Computed values

formula  space group  system  functional  remark  result
low quartz (SiO2)  -  S-K pair (S_O–K_i)  PBE0  S_O–K_i(+2) is lower with its parts further apart  binding energy (positive if they attract) (S_O(+1) + K_i(+1) → S_O–K_i(+2)) -0.99 eV
m-HfO2  -  In-Cu pair (In_Hf–Cu_i)  HSE06  the host may rearrange around In_Hf–Cu_i(-3); some electrons of In_Hf–Cu_i(-3) may be the host's own; a lower state of In_Hf–Cu_i(-3) may be missing  binding energy (positive if they attract) (Fermi level at the conduction band's bottom) 0.49 eV
baddeleyite (ZrO2)  -  Si-Ta pair (Si_Zr–Ta_Zr)  r2SCAN  -  binding energy (positive if they attract) (Si_Zr(+1) + Ta_Zr(+1) → Si_Zr–Ta_Zr(+2)) 0.19 eV; binding energy (positive if they attract) (Si_Zr(0) + Ta_Zr(+1) → Si_Zr–Ta_Zr(+1)) 0.37 eV; binding energy (positive if they attract) (Si_Zr(-1) + Ta_Zr(0) → Si_Zr–Ta_Zr(-1)) 0.20 eV
alpha-Al2O3  R-3c  N on O's site next to Y on Al's site  HSE06  -  binding energy (positive if they attract) (N_O(+1) + Y_Al(0) → N_O–Y_Al(+1)) 0.64 eV; binding energy (positive if they attract) (N_O(0) + Y_Al(0) → N_O–Y_Al(0)) 0.11 eV; binding energy (positive if they attract) (N_O(-1) + Y_Al(0) → N_O–Y_Al(-1)) -0.23 eV